First-principles data

1. reaction Rh(EtCp)(cod)* → Rh(cyclo[CCH2CH2CHCHCH2CH2CH])(EtCp)* + H* on Rh(211) precovered with 7.3 CO per nm², 1.78 nm² cell, cod: 1,5-cyclooctadiene: rev-vdW-DF2 (remark: this method missed its lab check on clean surfaces' barriers) reaction barrier measured from the adsorbed reactant 0.40 eV, transition-state energy relative to the gas-phase reactant -1.65 eV, transition-state energy relative to that on the clean surface, both referenced to the gas phase 1.12 eV
2. reaction Ir(EtCp)(chd)* → Ir(chd)* + (EtCp)* on Ir(211) precovered with 7.7 NH per nm², 1.82 nm² cell, chd: 1,3-cyclohexadiene: optB88-vdW//rev-vdW-DF2 (remark: the same calculation in rev-vdW-DF2 missed its lab check on clean surfaces' barriers; an adsorbate's ring lies on the surface, and has nearly left its metal) reaction barrier measured from the adsorbed reactant 0.42 eV
3. reaction Ru(cymene)(chd)* → Ru(cyclo[C(CH(CH2)(CH3))CHCHC(CH3)CHCH])(chd)* + H* on Ru(10-15), chd: 1,3-cyclohexadiene, cymene: p-cymene: rev-vdW-DF2 (remark: this method missed its lab check; an adsorbate's ring lies on the surface, and has nearly left its metal) reaction barrier measured from the adsorbed reactant 0.70 eV